According to RPBE at r2SCAN's lattice, the O_Sb defect in zinc-blende GaSb (#216) (charge state +1, C_3v symmetry) has an average distance between the defect O and its 3 neighbouring Ga atoms in a supercell of 64 lattice sites sampled at a single k-point of 2.046 Å.